{"compound": "lanthanum monogermanide (021) surface", "space_group": "Cmcm, #63", "method": "BEEF-vdW, on RPBE's structures", "E_ads(O) from BEEF-vdW [eV]": -2.69}
{"compound": "YIn(BO3)2", "space_group": "R-3", "method": "a learned potential, on slabs that it relaxed and DFT didn't", "weighted surface energy ⟨γ⟩ from the Wulff construction (slabs optimised with an ML potential, not with DFT) [J m⁻²]": 1.11, "fractional contribution of the dominant facet family to the Wulff surface area, using MLFF-relaxed rather than DFT-relaxed slabs [%]": 64, "Wulff shape flatness (MLIP-relaxed slabs, no DFT relaxation)": 1.22, "elongation of the equilibrium crystal shape from slabs relaxed with a machine-learned potential rather than DFT": 1, "sphericity of the equilibrium crystal shape from slabs relaxed with a machine-learning potential rather than DFT": 0.903}
{"compound": "LaNiZn (11-21) surface", "space_group": "P-62m, #189", "method": "the study of adsorption in HSE06+D4 (starting from r²SCAN's structures)", "E_ads of COOH (HSE06+D4) [eV]": -2.61, "E_ads(COOH) − E_ads(HCOO) (HSE06+D4) [eV]": 0.74, "E_ads of HCOO (HSE06+D4) [eV]": -3.35}
{"compound": "Y3FeGe3", "space_group": "C2/m, #12", "method": "r2SCAN meta-GGA", "density [g/cm³]": 6.08, "decomposition energy ΔEd (compound minus competing phases) [meV per atom]": 37, "atomization energy per atom [eV/atom]": 4.90, "DOS at the Fermi level [per eV per atom]": 0.41}
{"compound": "LaCuCdAs2", "space_group": "P3m1", "method": "r2SCAN meta-GGA", "formation energy from the elements [eV/atom]": -0.8}
{"compound": "YRh2Ge2", "space_group": "I4/mmm, #139", "method": "r2SCAN meta-GGA", "total magnetic moment per atom [μ_B/atom]": 0.0}
{"compound": "NaSrSb", "space_group": "Pnma, #62", "method": "HSE06 hybrid DFT", "calculated bandgap energy [eV]": 1.7}
{"compound": "La6Ir3Ag", "space_group": "Cm, #8", "method": "r2SCAN meta-GGA", "shear modulus [GPa]": 14, "Young's modulus E [GPa]": 36}
{"compound": "Li10BaMg2", "space_group": "Fmmm, #69", "method": "r²SCAN+rVV10", "elongation of the equilibrium crystal shape": 1.04, "Wulff shape flatness": 1.02, "area-weighted mean surface energy from the Wulff construction [J m⁻²]": 0.53, "energy of formation of a 5 nm nanocrystal [eV/atom]": 0.109, "sphericity (Wulff construction)": 0.97}
{"compound": "Ag2HgSnTe4", "space_group": "I-42m", "method": "r²SCAN+rVV10", "total magnetic moment per atom [μ_B/atom]": 0.0}
{"compound": "Cu11In9", "space_group": "P2/m", "system": "(110) surface", "method": "r2SCAN meta-GGA", "surface formation energy [J m⁻²]": 1.1}
{"compound": "Nb3W", "space_group": "Fm-3m, #225", "method": "r2SCAN meta-GGA", "formation energy from the elements [eV/atom]": 0.0}
{"compound": "SrLuCuS3", "space_group": "Cmcm", "method": "r²SCAN, without spin-orbit coupling, over all directions", "me* [m₀]": 0.59}
{"compound": "KPrMo2O8", "space_group": "C2/c, #15", "method": "HSEsol", "remark": "4f levels left out", "calculated minimum direct energy gap [eV]": 5.07, "calculated band gap with SOC [eV]": 4.96}
{"compound": "yttrium oxyselenide", "space_group": "P-3m1, #164", "method": "optB86b-vdW", "cell volume per atom [Å3/atom]": 17}
{"compound": "BiSc3S6", "space_group": "C2/c", "method": "r²SCAN+rVV10", "m*_DOS,e [m₀]": 1.77, "density of states effective mass of holes mdh [m₀]": 1.62, "minimum interband spacing to the next-higher band over near-edge electron states [eV]": 0.00, "m*e along the lightest axis [m₀]": 0.68, "effective electron mass mn* in the direction of largest mass [m₀]": 1.64, "absolute CBM offset between spin channels [eV]": 0.00}
{"compound": "HfZr2Ir3", "space_group": "Immm", "system": "(001) surface", "method": "r2SCAN meta-GGA", "electron work function [eV]": 4.0}
{"compound": "Fe2GaSi", "space_group": "P4/mmm, #123", "method": "r2SCAN meta-GGA", "remark": "the magnetic order is undecided", "largest atom-resolved magnetic moment [Bohr magnetons]": 0.15, "μ0M [T]": 0.07, "absolute DOS spin polarization at EF [%]": 58, "energy advantage of parallel spin alignment over the best alternative arrangement [meV per magnetic atom]": 2}
{"compound": "B2 ScCu", "space_group": "Pm-3m, #221", "method": "r²SCAN+rVV10", "formation energy from the elements [eV/atom]": -0.3}
{"compound": "BaSr2Ca2F10", "space_group": "R-3m, #166", "method": "r2SCAN meta-GGA", "calculated bandgap energy [eV]": 7.4}
{"compound": "Ti5O2", "space_group": "C2/c, #15", "method": "r2SCAN meta-GGA", "compression modulus [GPa]": 177}
{"compound": "Mn2CoGe3", "space_group": "Cmmm", "method": "r2SCAN meta-GGA", "formation energy from the elements [eV/atom]": -0.1}
{"compound": "Li3Ni4Ge2", "space_group": "P-3m1", "system": "compare: mixture", "method": "GGA-PBEsol", "PBEsol equilibrium volume [Å3/atom]": 11.23, "energy of formation ΔEf (GGA-PBEsol) [eV/atom]": -0.342, "maximum atomic moment m_max at the PBEsol level [Bohr magnetons]": 0.00}
{"compound": "Li6Ni9CoO20", "space_group": "C2/m", "method": "r2SCAN meta-GGA", "total magnetic moment per atom [μ_B/atom]": 0.1}